Q: What does HSE06 on r2SCAN geometries give for an O atom (bonded to 2 Ga and 1 Zn at 1.84 to 1.97 Å) in amorphous mixed oxide of indium, gallium and zinc in the atomic proportions 1:4:1 (defect-free, quenched sample 8) (remark: such values missed their lab check; a learned potential made the glass; the sign means little, as η is near 1)?
A: The ¹⁷O quadrupole coupling constant (C_Q) is -4.91 MHz.

Q: What does HSE06 on r2SCAN geometries give for an O atom (bonded to 1 In, 1 Ga and 1 Zn at 1.85 to 2.21 Å) in amorphous In-Ga-Zn oxide (In:Ga:Zn = 2:1:1) (defect-free, quenched sample 8) (remark: such values missed their lab check; a learned potential made the glass)?
A: The ¹⁷O quadrupole coupling constant (C_Q) is 2.32 MHz.

Task: estimate the r2SCAN result for an O atom (bonded to 1 In and 3 Zn; 3.07 Å from the defect) at an O vacancy with one H 3.0 Å away (charge -1; as H on metal; the missing O was bonded to 1 In and 2 Zn; the metals nearest to the vacant site are In at 1.5 Å, Zn at 1.7 Å, Zn at 2.6 Å, Ga at 3.1 Å and Zn at 3.1 Å) in amorphous mixed oxide of indium, gallium and zinc in the atomic proportions 1:1:4 (remark: such values missed their lab check; a learned potential made the glass; metals trap two of the electrons, and in HSE06 such forms are almost never as stable as charge +1).
Answer: ¹⁷O quadrupole coupling constant (C_Q) 3.51 MHz and asymmetry parameter η of the electric field gradient tensor 0.56

Q: What does r2SCAN give for an O atom (bonded to 1 In, 2 Ga and 1 Zn; 3.69 Å from the defect) at an O vacancy (charge 0; the missing O was bonded to 2 Ga and 1 Zn; nearest metals Ga at 1.6 Å, Ga at 1.9 Å, Zn at 2.6 Å, Ga at 3.0 Å and Ga at 3.1 Å) in amorphous mixed oxide of indium, gallium and zinc in the atomic proportions 1:2:1 (remark: such values missed their lab check; a learned potential made the glass)?
A: The ¹⁷O quadrupole coupling constant (C_Q) is 1.33 MHz and the asymmetry parameter η of the electric field gradient tensor is 0.46.

Q: What does LAK on r2SCAN geometries give for an O atom (bonded to 3 Ga; 3.00 Å from the defect) at interstitial H (charge +1; as a hydroxyl; nearest metals Ga at 2.4 Å, Ga at 2.5 Å, Ga at 2.6 Å, Ga at 3.0 Å and Ga at 3.4 Å) in amorphous In-Ga oxide (In:Ga = 1:5) (remark: such values missed their lab check; a learned potential made the glass)?
A: The ¹⁷O quadrupole coupling constant (C_Q) is 3.84 MHz.

Task: estimate the HSE06 on r2SCAN geometries result for an O atom (bonded to 2 Ga and 2 Zn; 3.96 Å from the defect) at interstitial H (charge -1; as a hydroxyl; nearest metals Ga at 2.4 Å, Ga at 2.4 Å, Ga at 2.6 Å, Ga at 2.9 Å and Ga at 3.0 Å) in amorphous Ga-Zn oxide (Ga:Zn = 2:1) (remark: such values missed their lab check; a learned potential made the glass; metals trap two of the electrons; includes a lasting rearrangement of the glass; the sign means little, as η is near 1).
Answer: ¹⁷O quadrupole coupling constant (C_Q) -2.79 MHz

Q: What does LAK on r2SCAN geometries give for an O atom (bonded to 2 In and 2 Zn; 3.77 Å from the defect) at interstitial H (charge +1; as a hydroxyl; nearest metals Zn at 2.3 Å, Zn at 2.5 Å, Zn at 2.5 Å, Zn at 2.6 Å and Ga at 2.8 Å) in amorphous mixed oxide of indium, gallium and zinc in the atomic proportions 2:1:3 (remark: such values missed their lab check; a learned potential made the glass)?
A: The ¹⁷O quadrupole coupling constant (C_Q) is 3.28 MHz.

Q: What does HSE06 on r2SCAN geometries give for an O atom (bonded to 2 In and 2 Zn at 2.04 to 2.13 Å) in amorphous In-Zn mixed oxide with a molar In-to-Zn ratio of 1:2 (defect-free, quenched sample 5) (remark: such values missed their lab check; a learned potential made the glass)?
A: The ¹⁷O quadrupole coupling constant (C_Q) is -1.73 MHz.